Calculated properties

With HSE06 hybrid DFT, we obtain for tetragonal Mn5Fe3Co4Sn2Si2 (space group I-42m) (remark: doubtful: the cell isn't fully relaxed) an electronic density of states near the Fermi level (within about 0.4 eV) of 0.305 states/eV per atom, a spin polarization near the Fermi level of -42.91 % and a maximum local spin moment of 4.290 μ_B.
With r2SCAN meta-GGA, we obtain for triclinic Ni3Si4 (space group P-1) an electronic density of states near the Fermi level (within about 0.4 eV) of 0.307 states/eV per atom.
Calculations on a v_Mo^× center in cubic V3Mo (space group Fm-3m) (calculated in a cell of 32 atoms) with LDA (VWN) yield an electronic density of states near the Fermi level (within about 0.4 eV) of 1.379 states/eV per atom.
With r2SCAN meta-GGA, we obtain for a V_Ti^× center in tetragonal Ti4TaGe3 (space group I4/mcm) (calculated in a cell of 32 atoms) an electronic density of states near the Fermi level (within about 0.4 eV) of 0.746 states/eV per atom.
With DFT (PBEsol), we obtain for tetragonal Fe4Co2PtNi (space group P4/mmm) an electronic density of states near the Fermi level (within about 0.4 eV) of 1.182 states/eV per atom, a spin polarization near the Fermi level of -25.56 % and a maximum local spin moment of 2.619 μ_B.
Calculations on L21 MnCo2Al with BEEF-vdW yield an electronic density of states near the Fermi level (within about 0.4 eV) of 0.782 states/eV per atom, a spin polarization near the Fermi level of 51.19 % and a maximum local spin moment of 2.719 μ_B.
With DFT (PBEsol), we obtain for C substituting for O in Ba2YSnO6 (space group Fm-3m) (16.7% C) an electronic density of states near the Fermi level (within about 0.4 eV) of 0.452 states/eV per atom.
Calculations on a Se_C center in MAX-phase Mo2GaC (sublattice concentration 1/8) with HSE06 hybrid DFT yield an electronic density of states near the Fermi level (within about 0.4 eV) of 0.371 states/eV per atom.
Calculations on Zr substituting for Hf in HfPdCuGa (space group F-43m) (1 in 8) with r2SCAN meta-GGA yield an electronic density of states near the Fermi level (within about 0.4 eV) of 0.353 states/eV per atom.
Calculations on HfTaV2Ge2 (space group P4mm) with r²SCAN+SOC yield an electronic density of states near the Fermi level (within about 0.4 eV) of 0.419 states/eV per atom.
With HSE06 hybrid DFT, we obtain for a V_Pd^× center (site 3 of 4) in tetragonal PtPd9Bi2 (space group P4/mmm) (calculated in a cell of 24 atoms) an electronic density of states near the Fermi level (within about 0.4 eV) of 0.538 states/eV per atom.
With DFT (PBEsol), we obtain for a Zr_Ti^× center (next to 8 Si, 2 Ti and 2 Zr) in monoclinic ZrTi3V2Si6 (space group Pm) (calculated in a cell of 24 atoms) an electronic density of states near the Fermi level (within about 0.4 eV) of 0.627 states/eV per atom.
Calculations on a neutral O interstitial in BaSr3Pd (space group Pm-3m) (35-atom cell) with r2SCAN meta-GGA yield an electronic density of states near the Fermi level (within about 0.4 eV) of 0.776 states/eV per atom.
Calculations on a Re_Ni center in L12 Ni3Ge (sublattice concentration 1/24) with r2SCAN meta-GGA yield an electronic density of states near the Fermi level (within about 0.4 eV) of 0.731 states/eV per atom.
With DFT (PBEsol), we obtain for a V_Co^× center (site 2 of 3) in tetragonal La2Co3RuGe4 (space group P-4m2) (calculated in a cell of 30 atoms) an electronic density of states near the Fermi level (within about 0.4 eV) of 0.693 states/eV per atom, a spin polarization near the Fermi level of 3.52 % and a maximum local spin moment of 0.288 μ_B.
Calculations on an Y_Bi center in anti-ThCr2Si2-type La2BiO2 (sublattice concentration 1/5) with r2SCAN meta-GGA yield an electronic density of states near the Fermi level (within about 0.4 eV) of 0.195 states/eV per atom.
With HSE06 hybrid DFT, we obtain for a V_Cu^× center (site 1 of 2) in monoclinic CaPd6Cu6 (space group C2/m) (calculated in a cell of 26 atoms) (remark: doubtful: the average over energy may be far from the value at the Fermi level itself, and can even change the other way) an electronic density of states near the Fermi level (within about 0.4 eV) of 0.222 states/eV per atom.
With r2SCAN meta-GGA, we obtain for Ni substituting for Pd in ZrPdAl5 (space group P4/mmm) (1 in 4) an electronic density of states near the Fermi level (within about 0.4 eV) of 0.354 states/eV per atom.
With DFT (PBEsol), we obtain for a neutral Sn vacancy in Au2SnSb2 (space group R-3m) (35-atom cell) an electronic density of states near the Fermi level (within about 0.4 eV) of 0.492 states/eV per atom.
With DFT (PBEsol), we obtain for a Ga_Fe center in tetragonal MnFe2Co2Ni7 (space group P4/mmm) (sublattice concentration 1/8) an electronic density of states near the Fermi level (within about 0.4 eV) of 0.976 states/eV per atom, a spin polarization near the Fermi level of -20.41 %, a M_tot per cell of 59.21 μ_B and a maximum local spin moment of 3.094 μ_B.
With r²SCAN+SOC, we obtain for triclinic TaNb2MoAs4 (space group P1) an electronic density of states near the Fermi level (within about 0.4 eV) of 0.381 states/eV per atom.
With r²SCAN+rVV10+SOC, we obtain for trigonal Hf3Ti2W3C4 (space group P3m1) an electronic density of states near the Fermi level (within about 0.4 eV) of 0.715 states/eV per atom.
With DFT (PBEsol), we obtain for Cl substituting for O (next to 3 Ir) in TiIr3O8 (space group R-3) (1 in 16) an electronic density of states near the Fermi level (within about 0.4 eV) of 0.482 states/eV per atom.
Calculations on a V_O^× center (site 2 of 4) in monoclinic BaLaFeBiO6 (space group Cm) (calculated in a cell of 30 atoms) with DFT (PBEsol) yield an electronic density of states near the Fermi level (within about 0.4 eV) of 0.260 states/eV per atom, a spin polarization near the Fermi level of -37.71 %, a M_tot per cell of 11.96 μ_B and a maximum local spin moment of 3.480 μ_B.
With DFT-LDA, we obtain for a neutral Mo-on-Nb antisite in Nb2W3Mo2 (space group R-3m) (28-atom cell) an electronic density of states near the Fermi level (within about 0.4 eV) of 0.473 states/eV per atom.
With vdW-DF2, we obtain for a Pt_Pd center in rhombohedral CaPd2NiGa4 (space group R-3m) (sublattice concentration 1/8) an electronic density of states near the Fermi level (within about 0.4 eV) of 0.387 states/eV per atom.
With MGGAC, we obtain for orthorhombic W2AlInO8 (space group Pmmm) an electronic density of states near the Fermi level (within about 0.4 eV) of 0.285 states/eV per atom.
Calculations on monoclinic NbSn2Se2S4 (space group C2/m) with r²SCAN+D3(BJ)-ATM yield an electronic density of states near the Fermi level (within about 0.4 eV) of 0.288 states/eV per atom and an energy of mixing ΔE_mix (reference states: NbSn2S6 and NbSn2Se6, both in space group C2/m) of 10.14 meV per atom.
With DFT (PBEsol), we obtain for a P_As center (next to 2 As and 8 V) in monoclinic V5As3 (space group C2/c) (sublattice concentration 1/12) an electronic density of states near the Fermi level (within about 0.4 eV) of 0.774 states/eV per atom.
With r²SCAN+SOC, we obtain for Li substituting for Ag in Sr7Ag3 (space group P63mc) (16.7% Li) an electronic density of states near the Fermi level (within about 0.4 eV) of 0.896 states/eV per atom.
Calculations on a Li_Mg center in tetragonal BaMg2Si2 (space group I4/mmm) (sublattice concentration 1/10) with r2SCAN meta-GGA yield an electronic density of states near the Fermi level (within about 0.4 eV) of 0.210 states/eV per atom.
With r²SCAN-L, we obtain for orthorhombic BaLaSiGe (space group Cmc2_1) an electronic density of states near the Fermi level (within about 0.4 eV) of 0.680 states/eV per atom.